compound, space group, functional, result
V₂FeRu₃, P4/mmm, r²SCAN, E_f -0.25 eV atom⁻¹
Ru-1212 (Sr₂EuCu₂RuO₈), P4/mmm, r²SCAN+U, abs(CQ) for Cu 57.7 MHz; highest NQR transition frequency for Cu 28.9 MHz; EFG tensor eigenvalue Vzz for Ru -13.3 ×10²¹ V/m²; ruthenium electric field gradient (EFG) asymmetry parameter 0.00; abs(CQ) for Ru 148 MHz; highest NQR transition frequency for Ru 44.5 MHz
BaCu(PO4)F, P212121, r²SCAN, electron occupation of the 2p subshell per oxygen atom 5.1; centre of gravity of the occupied O 2p states with respect to the top of the valence band -3.75 eV; electron occupation of the 2p subshell per fluorine atom 5.8; centre of gravity of the occupied F 2p states with respect to the top of the valence band -4.18 eV
RbNdHgTe₃, Cmcm, r²SCAN+rVV10, me* (DOS) 0.26 m_e; effective DOS Nc (T = 300 K) 3.3e+18 cm^-3; energy offset of the second conduction band from the first 0.54 eV; effective mass of holes 0.44 m_e; DOS effective mass m*_DOS (holes) 0.66 m_e; valence-band effective DOS at 300 K 1.3e+19 cm^-3